When an O vacancy with added H near the interface of monoclinic HfO2(001) on amorphous SiO2 (2.5 Å into the monoclinic HfO2 from interface 1) is calculated with r2SCAN (remark: one site in one model; a metastable level in HSE06; a nearby site is lower; a lower state of another sort isn't counted; the same calculation in HSE06 missed its lab check), the transition level above valence band of monoclinic HfO2 (+1/0) is 3.88 eV.